DFT results

tetragonal Sr2PdGa7 [P-4m2, no. 115]
functional: DFT (r2SCAN)
volume-normalized absorption cross section of a small nanosphere in water (400–700 nm): 13 μm²/μm³
volume-normalized absorption cross section of a small nanosphere in water (700–1350 nm): 6.3 μm²/μm³

orthorhombic LaMgSn [Pnma, no. 62]
functional: DFT (r2SCAN)
nearest-neighbour bond length d(Mg–Sn): 2.92 Å
nearest-neighbour bond length d(La–Sn): 3.37 Å

Pd8As [I4/mmm]
functional: DFT (r2SCAN)
Vzz(As): 1.20 ×10²¹ V/m²
EFG asymmetry parameter η at the As site: 0.00
magnitude of the As quadrupole coupling constant: 9.01 MHz
highest As NQR frequency: 4.51 MHz

tetragonal SrPtAuAl2 [P4/nmm, no. 129]
functional: DFT (r2SCAN)
bandwidth of hyperbolic dispersion: 0.00 eV
average interband ε₂ between 800 and 2500 nm: 47

orthorhombic Ca6PdPt5 [Cmmm, no. 65]
functional: DFT (r2SCAN)
nearest-neighbour bond length d(Ca–Pt): 2.98 Å
nearest-neighbour bond length d(Ca–Pd): 3.02 Å

rhombohedral Mg2FeAsO6 [R3, no. 146]
functional: r²SCAN+U
me* (DOS): 4.0 m_e
effective DOS Nc (T = 300 K): 2e+20 cm^-3
splitting between the lowest CB and the next like-spin CB: 0.16 eV
hole eff. mass: 6.0 m_e
DOS effective mass m*_DOS (holes): 8.3 m_e
hole effective density of states (Nv) at room temperature: 6e+20 cm^-3

orthorhombic Mn8Si2B3 [Pmmn, no. 59]
functional: DFT (r2SCAN)
bulk elastic modulus: 153 GPa

Ba2UO4 [Pbam]
functional: r²SCAN+U
net magnetization: 0.00 μ_B/atom

orthorhombic Eu5(BO3)3Cl [C2221, no. 20]
functional: DFT (r2SCAN)
mean Eu Bader volume: 18.4 Å3
mean B Bader volume: 1.7 Å3
mean O Bader volume: 15.1 Å3
mean Cl Bader volume: 27.1 Å3

tetragonal Au4InBiSb2 [I4/mmm, no. 139]
functional: DFT (r2SCAN)
ε2^inter(0.5 eV): 134
ε2^inter(0.75 eV): 62
ε2^inter(1 eV): 47
ε2^inter(1.25 eV): 32
ε2^inter(1.5 eV): 26
ε2^inter(2 eV): 21

RbLiThCl6 [P-31c]
functional: r²SCAN+rVV10
average Rb Bader charge: 0.89 e
average Li Bader charge: 0.92 e
average Th Bader charge: 2.63 e
average Cl Bader charge: -0.74 e

rhombohedral RbBi(SO4)2 [R-3, no. 148]
functional: r²SCAN shifted to the HSE06 gap
optical absorption edge at 1 μm⁻¹ (direct transitions only): 6.08 eV
computed onset–gap separation (E_onset − E_gap): 0.07 eV
optical absorption edge at 10 μm⁻¹ (direct transitions only): 6.08 eV
direct absorption coefficient at 589 nm: 0.00 per μm
theoretical maximum power conversion efficiency of a 0.5 μm thick solar cell from direct absorption: 0.0 %